With DFT (PBEsol), we obtain for L10 FePt (space group P4/mmm, #123) a crystallographic density D$_{x}$ of 15.54 g/cm3, an average nearest-neighbour interatomic distance of 2.657 Å, an a of 2.686 Å, a c-axis lattice parameter of 3.717 Å and an average distance from the Fe site to its 12 nearest neighbors of 2.667 Å. Experimentally, it has a = 2.719, c = 3.722 Å (ordered FePt, small tetragonal cell). Experimentally, FePt (tetraferroplatinum, tetragonal, P4/mmm) has a density of 15.16 g/cm³.

With DFT (PBEsol), we obtain for In$_{5}$GaSb$_{5}$As (space group P3m1, #156) a volume per atom of 32.6 Å³/atom.

Calculations on TiAsO$_{4}$F (space group C2/m, #12) (on the lattice of HfAsO4F) with DFT (PBEsol) yield a hole effective mass (harmonic mean over directions) of 2.674 m0.

With DD-RSH-CAM, we obtain for Sr$_{2}$GeO$_{4}$ (space group Ama2, #40) a computed energy gap of 6.68 eV.